DFT results

[rev-vdW-DF2 on r2SCAN+rVV10 geometries] Rh single atom on free-standing 1L 1H-MoS2 with three S column vacancies about one ring (remark: not checked against measurements; assumes that the spin changes freely; leaving the opening costs more): barrier to pass through the sheet from where it lands = 0.91 eV
[rev-vdW-DF2 on r2SCAN+rVV10 geometries] single Cr atom on freestanding pristine monolayer 1H-MoS2 (remark: not checked against measurements; assumes that the spin changes freely): barrier to pass through the sheet from where it lands = 2.16 eV